Q: What does r2SCAN give for ordered NaSi0.5Ge0.5H3 (Pm, #6)?
A: The average Na-site bond length (9 nearest neighbors) is 2.621 angstrom.